monoclinic BaWN₃ in C2/m, (010) face, 7.7 Å thick by DFT-HSE06 → electron affinity (EA) 1.56 eV